Task: estimate the r2SCAN result for Mn2BeC in R-3m.
Answer: net magnetic moment 1.2 μB/atom

Task: estimate the r2SCAN result for AsBaGeMnZn$_2$ in #63.
Answer: net magnetic moment 0.0 μB/atom

Task: estimate the r2SCAN result for Mn$_3$Ti$_2$Zr$_3$ in #160.
Answer: net magnetic moment 0.2 μB/atom

Q: What does r2SCAN+U+rVV10 give for CoB4O6F2 in P-3 (remark: the magnetic order is undecided)?
A: The net magnetic moment is 0.2 μB/atom.

Task: estimate the r2SCAN+rVV10 result for RuIrSe4 in P21/m.
Answer: net magnetic moment 0.0 μB/atom

Q: What does HSE06 give for SrCa2In2N4 in C2/m?
A: The net magnetic moment is 0.0 μB/atom.

Task: estimate the r2SCAN result for GeSnTe$_4$Tl$_2$ in #121.
Answer: net magnetic moment 0.0 μB/atom

Task: estimate the r2SCAN result for Ni3Fe5AlCr3O15N in Cm.
Answer: net magnetic moment 0.0 μB/atom

Task: estimate the r2SCAN result for Al$_2$BN$_3$ in #5.
Answer: net magnetic moment 0.0 μB/atom

Q: What does r2SCAN give for KBa5Ni6O18 in P-62m (remark: the magnetic order is undecided)?
A: The net magnetic moment is 0.0 μB/atom.

Task: estimate the r2SCAN result for CuMn$_2$NSb in #123.
Answer: net magnetic moment 0.0 μB/atom

Q: What does r2SCAN give for Sr2TeO5 in Pna21?
A: The net magnetic moment is 0.0 μB/atom.